A Ga atom (neighbours O at 1.84, 1.85 and 1.87 Å; H at 1.65 Å; nearest metal Zn at 3.17 Å; 1.65 Å from the defect) at an O vacancy holding two H (charge +2; as one H on metal and a hydroxyl; the missing O was bonded to 1 In, 1 Ga and 2 Zn; nearest metals Ga at 1.8 Å, In at 2.1 Å, Zn at 2.4 Å, Zn at 2.5 Å and In at 3.5 Å) in amorphous InGaZnO4 quenched at 270 K/ps was studied in LAK on r2SCAN geometries (remark: such values missed their lab check; a learned potential made the glass; the sign means little, as η is near 1), where its ⁷¹Ga C_Q equals 10.0 MHz and its EFG asymmetry parameter η equals 0.93.
Within LAK on r2SCAN geometries, a Ga atom (with a share of the trapped electrons; neighbours O at 1.87, 1.88 and 1.99 Å; nearest metal Ga at 2.65 Å; 2.61 Å from the defect) at an O vacancy holding one H (charge -1; as H on metal; the missing O was bonded to 1 In and 2 Ga; nearest metals Ga at 2.0 Å, In at 2.1 Å, Ga at 2.2 Å, Ga at 2.6 Å and Ga at 3.4 Å) in a-In–Ga–Zn–O with cation ratio In:Ga:Zn = 2:3:1 (remark: such values missed their lab check; a learned potential made the glass; it may ionize in a larger cell; metals trap two of the electrons, and in HSE06 such forms are almost never as stable as charge +1) is found to have a ⁷¹Ga C_Q of 22.8 MHz and an EFG asymmetry parameter η of 0.81.
Within r2SCAN, a Ga atom (bonded to 5 O; 2.71 Å from the defect) at interstitial H (charge +1; as a hydroxyl; nearest metals Ga at 2.4 Å, Zn at 2.5 Å, Ga at 2.7 Å, Ga at 2.8 Å and Zn at 2.8 Å) in amorphous GaZnO_x (Ga/Zn = 2/1) (remark: such values missed their lab check; a learned potential made the glass) is found to have a ⁷¹Ga C_Q of -15.8 MHz and an EFG asymmetry parameter η of 0.20.
Within LAK on r2SCAN geometries, a Ga atom (bonded to 4 O; 3.48 Å from the defect) at an O vacancy holding one H (charge -1; as H on metal; the missing O was bonded to 1 In and 2 Ga; nearest metals Ga at 1.8 Å, In at 2.0 Å, Ga at 2.7 Å, Ga at 3.0 Å and Ga at 3.5 Å) in amorphous InGaO_x (In/Ga = 3/1) (remark: such values missed their lab check; a learned potential made the glass; it may ionize in a larger cell; metals trap two of the electrons, and in HSE06 such forms are almost never as stable as charge +1) is found to have a ⁷¹Ga C_Q of -14.4 MHz.
A Ga atom (bonded to 5 O; to 6 O without the defect; 3.89 Å from the defect) at an O vacancy (charge 0; the missing O was bonded to 2 In and 2 Ga; nearest metals In at 2.0 Å, In at 2.0 Å, Ga at 2.1 Å, Ga at 2.5 Å and Ga at 3.1 Å) in amorphous In-Ga oxide (In:Ga = 1:5) was studied in HSE06 on r2SCAN geometries (remark: such values missed their lab check; a learned potential made the glass), where its ⁷¹Ga C_Q equals 11.1 MHz.
Within LAK on r2SCAN geometries, a Ga atom (with a share of the trapped electrons; neighbours O at 1.89, 1.91 and 1.91 Å; nearest metal Zn at 2.71 Å; 1.69 Å from the defect) at an O vacancy (charge 0; the missing O was bonded to 1 In, 1 Ga and 2 Zn; nearest metals Ga at 1.7 Å, Zn at 1.9 Å, Zn at 2.0 Å, In at 2.9 Å and Ga at 3.2 Å) in a-In–Ga–Zn–O with cation ratio In:Ga:Zn = 4:2:3 (remark: such values missed their lab check; a learned potential made the glass) is found to have a ⁷¹Ga C_Q of -13.4 MHz and an EFG asymmetry parameter η of 0.72.
A Ga atom (bonded to 4 O; 3.11 Å from the defect) at interstitial H (charge -1; as a hydroxyl; nearest metals In at 2.6 Å, In at 2.8 Å, In at 2.9 Å, Ga at 3.0 Å and In at 3.1 Å) in a-In–Ga–Zn–O with cation ratio In:Ga:Zn = 2:2:1 was studied in HSE06 on r2SCAN geometries (remark: such values missed their lab check; a learned potential made the glass; the structure isn't a minimum in HSE06; metals trap two of the electrons, and in HSE06 such forms are almost never as stable as charge +1; includes a lasting rearrangement of the glass), where its ⁷¹Ga C_Q equals 13.2 MHz.
A Ga atom (bonded to 4 O; 3.62 Å from the defect) at an O vacancy holding one H (charge +1; as H on metal; the missing O was bonded to 2 Ga and 2 Zn; nearest metals Ga at 1.8 Å, Ga at 2.3 Å, Zn at 2.3 Å, Zn at 2.5 Å and Zn at 3.2 Å) in a-In–Ga–Zn–O with cation ratio In:Ga:Zn = 1:3:6 was studied in r2SCAN (remark: such values missed their lab check; a learned potential made the glass), where its ⁷¹Ga C_Q equals -15.5 MHz and its EFG asymmetry parameter η equals 0.76.
Within r2SCAN, a Ga atom (bonded to 4 O at 1.80 to 1.89 Å) (the higher in coupling of 2 such) in amorphous GaZnO_x (Ga/Zn = 5/1) (defect-free, melt-quenched sample 2) (remark: such values missed their lab check; a learned potential made the glass) is found to have a ⁷¹Ga C_Q of -14.9 MHz and an EFG asymmetry parameter η of 0.53.
Within LAK on r2SCAN geometries, a Ga atom (with a share of the trapped electrons; neighbours O at 1.88, 1.90 and 1.94 Å; nearest metal Ga at 2.52 Å; 1.66 Å from the defect) at an O vacancy (charge 0; the missing O was bonded to 3 Ga; nearest metals Ga at 1.5 Å, Ga at 1.7 Å, Ga at 2.6 Å, Ga at 3.4 Å and Zn at 3.4 Å) in a-In–Ga–Zn–O with cation ratio In:Ga:Zn = 1:2:1 (remark: such values missed their lab check; a learned potential made the glass) is found to have a ⁷¹Ga C_Q of -22.5 MHz and an EFG asymmetry parameter η of 0.62.
A Ga atom (bonded to 5 O at 1.86 to 2.04 Å) in amorphous In-Ga oxide (In:Ga = 2:1) (defect-free, quenched sample 2) was studied in HSE06 on r2SCAN geometries (remark: such values missed their lab check; a learned potential made the glass), where its ⁷¹Ga C_Q equals 8.3 MHz.
Within HSE06 on r2SCAN geometries, a Ga atom (bonded to 4 O; 3.82 Å from the defect) at interstitial H (charge -1; as a hydroxyl; nearest metals Ga at 2.6 Å, Ga at 2.6 Å, Ga at 2.8 Å, Ga at 2.9 Å and Ga at 3.1 Å) in amorphous Ga2O3 (remark: such values missed their lab check; a learned potential made the glass; metals trap two of the electrons, and in HSE06 such forms are almost never as stable as charge +1; includes a lasting rearrangement of the glass) is found to have a ⁷¹Ga C_Q of -3.4 MHz.
A Ga atom (bonded to 4 O and 1 H; to 5 O without the defect; 2.00 Å from the defect) at an O vacancy holding two H (charge +2; as one H on metal and a hydroxyl; the missing O was bonded to 1 In, 1 Ga and 2 Zn; nearest metals Zn at 1.7 Å, Ga at 2.0 Å, Zn at 2.1 Å, In at 3.0 Å and Ga at 3.4 Å) in a-In–Ga–Zn–O with cation ratio In:Ga:Zn = 3:1:2 was studied in HSE06 on r2SCAN geometries (remark: such values missed their lab check; a learned potential made the glass; includes a lasting rearrangement of the glass), where its ⁷¹Ga C_Q equals 22.3 MHz.
Within r2SCAN, a Ga atom (bonded to 4 O; 2.68 Å from the defect) at an O vacancy holding one H (charge +1; as H on metal; the missing O was bonded to 1 In and 2 Ga; nearest metals Zn at 2.0 Å, In at 2.3 Å, Ga at 2.7 Å, Ga at 3.1 Å and Ga at 3.4 Å) in a-In–Ga–Zn–O with cation ratio In:Ga:Zn = 1:4:1 (remark: such values missed their lab check; a learned potential made the glass; includes a lasting rearrangement of the glass) is found to have a ⁷¹Ga C_Q of 18.9 MHz and an EFG asymmetry parameter η of 0.57.
Within LAK on r2SCAN geometries, a Ga atom (bonded to 4 O and 1 H; to 4 O without the defect; 1.73 Å from the defect) at an O vacancy holding one H (charge -1; as H on metal; the missing O was bonded to 1 In, 1 Ga and 2 Zn; nearest metals Zn at 2.1 Å, In at 2.3 Å, Zn at 2.3 Å, Ga at 2.5 Å and Ga at 3.4 Å) in a-In–Ga–Zn–O with cation ratio In:Ga:Zn = 1:1:2 (remark: such values missed their lab check; a learned potential made the glass; metals trap two of the electrons, and in HSE06 such forms are almost never as stable as charge +1; includes a lasting rearrangement of the glass) is found to have a ⁷¹Ga C_Q of 22.9 MHz.
A Ga atom (bonded to 4 O at 1.82 to 1.90 Å) in amorphous In-Ga-Zn oxide (In:Ga:Zn = 1:3:2) (defect-free, quenched sample 5) was studied in r2SCAN with semicore states (remark: such values missed their lab check; a learned potential made the glass), where its ⁷¹Ga C_Q equals 18.4 MHz.
Within LAK on r2SCAN geometries, a Ga atom (bonded to 5 O; 2.93 Å from the defect) at interstitial H (charge -1; as a hydroxyl; nearest metals Zn at 2.6 Å, Ga at 2.6 Å, In at 2.8 Å, Ga at 2.9 Å and Zn at 3.3 Å) in a-In–Ga–Zn–O with cation ratio In:Ga:Zn = 3:2:1 (remark: such values missed their lab check; a learned potential made the glass; metals trap two of the electrons, and in HSE06 such forms are almost never as stable as charge +1; includes a lasting rearrangement of the glass) is found to have a ⁷¹Ga C_Q of 24.2 MHz.
A Ga atom (bonded to 4 O; 3.12 Å from the defect) at an O vacancy holding two H (charge 0; as two H on metals; the missing O was bonded to 2 In and 1 Ga; nearest metals Ga at 1.9 Å, In at 2.1 Å, In at 2.2 Å, Ga at 3.6 Å and In at 3.7 Å) in amorphous InGaO_x (In/Ga = 1/1) was studied in r2SCAN (remark: such values missed their lab check; a learned potential made the glass), where its ⁷¹Ga C_Q equals -5.9 MHz and its EFG asymmetry parameter η equals 0.87.